Simulation summary

Q: What does r²SCAN give for Br3ClCs2Pd [No. 38]?
A: The calculated Eg (direct) is 1.730 eV.

Q: What does GGA-PBEsol give for CNVZr [No. 129] (remark: without LO-TO splitting)?
A: The top zone-centre optical mode is 719 cm⁻¹.

Q: What does rVV10 give for PtSSe3Ti [No. 6] ((100) plane strained biaxially by -0.75%) (remark: without LO-TO splitting)?
A: The top zone-centre optical mode is 399 cm⁻¹.

Q: What does HLE16 give for half-Heusler BiCoHf [No. 216]?
A: The calculated energy gap is 0.8 eV.